Computed values

compound, case, method, remark, Li 1s XPS chemical shift vs. Li on the Hf site (q = -3) [eV]
baddeleyite-type hafnium dioxide, "Li interstitial defect neighboring a Lu-for-Hf substitution (Li_i–Lu_Hf), charge 0, atom: Li with 5 O at 1.81 to 2.19 Å, 2 Hf at 2.44 to 2.83 Å and 1 Lu at 2.59 Å, part of the defect", PBEsol ΔSCF on r2SCAN geometries, "such values missed their lab check, which had only other elements", 0.85